Simulation summary

## TaSiAs in #129, (100) facet, 5.2 Å thick film
DFT (PBEsol) results
surface energy: 2.24 J m-2

## PtTe2 in P-3m1, (10-10) surface, 3.5 Å film
DFT (PBE) results
mean distance to the closest neighbouring atom: 2.645 Å
slab thickness between the outermost nuclei: 1.627 Å
minimum nearest-neighbour distance: 2.645 Å

## AuGaPAs in R3m, (11-20) surface, 5.8 Å film
DFT (PBE) results
EA: 4.72 eV

## rock-salt AlAs in Fm-3m, (110) surface, 13.0 Å film
rSCAN results
DOS at the Fermi level: 0.223 states/eV per atom

## ZrTiNbN3 in Imm2
rev-vdW-DF2 results
D(E) averaged from about 0.2 eV below to about 0.2 eV above E_F: 0.392 states/eV per atom

## CdCl2-type CdBr2
PBE+D3(BJ) results
unit cell dimension a: 3.998 Å
lattice constant c: 18.92 Å
D_calc: 5.178 g/cc
mean distance to the closest neighbouring atom: 2.795 Å
average distance d_avg from Br to the 3 nearest atoms: 2.795 Å
experimental value: a = 3.95 Å, density = 5192 kg/m³ (298 K)

## CuGaPCl in #160, (11-20) facet, 3.9 Å thick film
RPBE results
EA: 3.27 eV

## SnMgO2 in #39, sheet, 1-layer
rVV10 results
EA: 3.37 eV

## rock-salt ScN, (110) facet, 8.0 Å thick film
RPBE results
D(E) averaged from about 0.2 eV below to about 0.2 eV above E_F: 0.103 states/eV per atom

## InAlTe3 in #148, Sn-for-Al substitution (Sn_Al), 1/6 substitution
rev-vdW-DF2 results
D(E) averaged from about 0.4 eV below to about 0.4 eV above E_F: 0.160 states/eV per atom

## ordered Ta0.5Nb0.5C in #166, (010) facet, 9.4 Å thick film
r2SCAN meta-GGA results
vacuum work function: 3.83 eV

## Na2SrCdSb2 in #26, neutral Sb vacancy (V_Sb) (next to 2 Cd, 6 Na and 1 Sr), 24-atom supercell, referenced to the pure elements
SevenNet-l3i5 (machine-learned potential) results
formation enthalpy: 1.30 eV